DFT results

As1 Mg3 P1 (space group Cmme, No. 67), under uniaxial strain of +2.4% in the [001] direction by DFT-PBEsol => longest Mg–neighbour distance in the first coordination sphere 2.692 angstrom, mean strain normal to the load axis -0.550 %
Mg5 O6 Zn1 (space group P2/m, No. 10), under uniaxial strain of -3.6% in the [001] direction by DFT-PBE => longest Mg–neighbour distance in the first coordination sphere 2.124 angstrom, mean strain normal to the load axis 0.708 %
F4 Mg1 Zn1 (space group Cmmm, No. 65), under uniaxial strain of -0.8% in the [010] direction by DFT (LDA) => longest Mg–neighbour distance in the first coordination sphere 1.979 angstrom, mean strain normal to the load axis 0.167 %
Ge1 Mg1 O5 Ti1 (space group Amm2, No. 38) by DFT-PBEsol => longest Mg–neighbour distance in the first coordination sphere 2.262 angstrom
Co3 Mg1 O4 (space group P2/m, No. 10), under uniaxial strain of -1.2% in the [010] direction by DFT-PBEsol => longest Mg–neighbour distance in the first coordination sphere 2.080 angstrom, mean strain normal to the load axis 0.342 %
Mg2 O3 Zn1 (space group C2/m, No. 12), -1% equibiaxial strain in (001) by DFT-PBEsol => longest Mg–neighbour distance in the first coordination sphere 2.117 angstrom, strain perpendicular to the (001) plane 0.725 %
Ag1 Ga1 Mg2 Se4 (space group Pmn2₁, No. 31), +2.4% equibiaxial strain in (010) by DFT-r2SCAN => longest Mg–neighbour distance in the first coordination sphere 2.610 angstrom, strain perpendicular to the (010) plane -2.505 %
Al3 Mg1 (space group Cmmm, No. 65), -1.5% equibiaxial strain in (001) by DFT-PBEsol => longest Mg–neighbour distance in the first coordination sphere 2.993 angstrom, strain perpendicular to the (001) plane 1.274 %
Mg3 S5 Zn2 (space group Immm, No. 71), under uniaxial strain of -2% in the [010] direction by DFT-PBEsol => longest Mg–neighbour distance in the first coordination sphere 2.609 angstrom, mean strain normal to the load axis 0.510 %
kotoite (Mg₃B₂O₆), +1.5% equibiaxial strain in (010) by DFT-PBEsol => longest Mg–neighbour distance in the first coordination sphere 2.198 angstrom, strain perpendicular to the (010) plane -0.840 %
forsterite (Mg₂SiO₄), under 6 GPa by DFT-PBEsol => longest Mg–neighbour distance in the first coordination sphere 2.169 angstrom, volume strain εV -4.255 %
orthorhombic LiMgN, -4.5% equibiaxial strain in (100) by DFT-PBEsol => longest Mg–neighbour distance in the first coordination sphere 2.165 angstrom, strain perpendicular to the (100) plane 2.582 %
Mg3 Se1 Te2 (space group Imm2, No. 44), under uniaxial strain of -1.5% in the [100] direction by DFT-PBEsol => longest Mg–neighbour distance in the first coordination sphere 2.787 angstrom, mean strain normal to the load axis 0.523 %
Ge1 Mg3 O4 (space group Cm, No. 8), under 6 GPa by rev-vdW-DF2 => longest Mg–neighbour distance in the first coordination sphere 2.208 angstrom, volume strain εV -5.411 %
Cd1 Mg4 O6 Zn1 (space group Pm, No. 6), -0.5% equibiaxial strain in (001) by DFT-r2SCAN => longest Mg–neighbour distance in the first coordination sphere 2.181 angstrom, strain perpendicular to the (001) plane 0.285 %
Cd2 Mg2 Se3 Te1 (space group Cm, No. 8), -1.2% equibiaxial strain in (001) by DFT-PBE => longest Mg–neighbour distance in the first coordination sphere 2.789 angstrom, strain perpendicular to the (001) plane 1.440 %
Mg2 S1 Te3 Zn2 (space group Pm, No. 6), +1.6% equibiaxial strain in (001) by DFT-PBEsol => longest Mg–neighbour distance in the first coordination sphere 2.766 angstrom, strain perpendicular to the (001) plane -1.088 %
Cd2 Mg5 O7 (space group C2/m, No. 12), -3% equibiaxial strain in (001) by DFT-PBEsol => longest Mg–neighbour distance in the first coordination sphere 2.245 angstrom, strain perpendicular to the (001) plane 2.377 %
Mg1 O5 Se2 (space group C2/c, No. 15), under uniaxial strain of +1.2% in the [001] direction by DFT-PBEsol => longest Mg–neighbour distance in the first coordination sphere 2.121 angstrom, mean strain normal to the load axis -0.234 %
Bi1 Mg14 Si1 (space group Amm2, No. 38), +1.5% equibiaxial strain in (001) by DFT-PBE => longest Mg–neighbour distance in the first coordination sphere 3.405 angstrom, strain perpendicular to the (001) plane -1.048 %
Cu1 Mg2 O3 (space group Immm, No. 71), under uniaxial strain of +0.8% in the [010] direction by DFT-PBE => longest Mg–neighbour distance in the first coordination sphere 2.139 angstrom, mean strain normal to the load axis -0.264 %
MgCd2ZnO4 (space group Pm), +3% uniaxial strain along [001] by DFT-PBEsol => longest Mg–neighbour distance in the first coordination sphere 1.998 angstrom, mean strain normal to the load axis -1.732 %
Mg2 N4 Si1 Sn1 (space group C2, No. 5), +1.2% equibiaxial strain in (001) by DFT-r2SCAN => longest Mg–neighbour distance in the first coordination sphere 2.139 angstrom, strain perpendicular to the (001) plane -0.981 %
pseudobrookite MgTi₂O₅, +2% equibiaxial strain in (001) by DFT-PBE => longest Mg–neighbour distance in the first coordination sphere 2.212 angstrom, strain perpendicular to the (001) plane -1.447 %